Computed values

According to a model fitted to full electron-phonon transport (PBEsol, on bands fitted to HSE06's), AgCd<sub>2</sub>InS<sub>4</sub> in I-42m, tetragonal has a peak thermoelectric power factor for electron doping of 5 μW/(cm K²). At the a model fitted to full electron-phonon transport (PBEsol, on bands fitted to HSE06's, with spin-orbit coupling) level, AgMg<sub>2</sub>InTe<sub>4</sub> in I-42m, tetragonal shows a peak thermoelectric power factor for electron doping of 7.2 μW/(cm K²).